formula	system	theory	remark	mixing enthalpy ΔH_mix with respect to B2CSe and B2CS in the same 2D structure [meV per atom]
B6C3Se2S	atomically thin sheet	SevenNet-l3i5 (machine-learned potential)	doubtful: the cell and its end members may not have kept one structure	-1.465
B4C2SeS	sheet	PET-OMAD-S (machine-learned potential)	doubtful: the cell and its end members may not have kept one structure	-4.652